| Compound | Symmetry | Case | Method | Formation energy at the VBM for charge state +1 [eV] |
|---|---|---|---|---|
| Ca₃Na₂Si₆O₁₆ | P1̄, triclinic | Ca_Na, Wyckoff position 2i (0.1, 0.37, 0.02), at the chemical potential limit that most favours the defect | r2SCAN with HSE06 band edges | -3.84 |